Computed values

formula & case & theory & remark & q(E$_F$ = E$_{VBM}$), a-InGaZnO$_4$ [e] & stable charge state with the Fermi level at the conduction band minimum of a-InGaZnO$_4$ [e] \\
\hline
model 2 of the a-SiO$_2$/a-InGaZnO$_4$ interface with a nearby O vacancy and added N & 0.5 Å into the amorphous SiO2 from interface 2 & HSE06 & one site in one model; shallow levels aren't counted; includes a wider rearrangement of the stack & 3 & -1 \\
near-interfacial V_O in an amorphous Al$_2$O$_3$/InGaZnO$_4$ bilayer, both layers amorphous & 0.7 Å into the amorphous InGaZnO4 from interface 2 & TASK & one site in one model; shallow levels aren't counted; a lower structure may be missing & 2 & 0.00 \\
oxygen interstitial near the heterointerface of an amorphous HfO$_2$ film on amorphous InGaZnO$_4$ & 1.8 Å into the amorphous HfO2 from interface 1, bonded to 3 Hf at charge +2, bonded to 1 Ga + 2 Hf + 1 In at charge -2 & HSE06 & one site in one model; shallow levels aren't counted; a charge that is stable in HSE06 wasn't tried in r2SCAN; the defect moves or rebonds away from this site; its depth differs with its charge & 2 & -2 \\